With GGA-PBEsol, we obtain for neutral antisite Ti on the Nb sublattice (Ti_Nb) in TiNbCo4 in F-43m, cubic (24-atom supercell, elemental reference states) a defect formation energy of -0.42 eV.
Calculations on a neutral vacant O site (Va_O) (next to 1 Si and 2 Sn) in ordered Sn0.75Si0.25O2 in Immm, orthorhombic (36-atom supercell, elemental reference states) with MACE-MPA-0 (machine-learned potential) yield a defect formation energy of 3.78 eV.
With PET-OMat-S (machine-learned potential), we obtain for a neutral H interstitial in rock-salt TiN in Fm-3m (32-atom cell, N-rich) a defect formation energy of 2.21 eV.
Calculations on a neutral O vacancy (next to 1 Ir, 1 Ti and 1 W) in WTiIr2O8 in Immm (24-atom cell, from the pure elements) with GGA-PBE (remark: doubtful: it includes the strain energy of another functional's geometry) yield a defect formation energy of 3.61 eV.